Computed values

Hf2Ni3Bi3 (Imm2); LDA; formation energy from the elements -0.31 eV/atom